Calculated properties

PET-MAD-S 1.6 (machine-learned potential) run on ZrScAg8 [C2/m] finished: min. optical phonon freq. at Γ (imag. as negative) = 62.13 cm^-1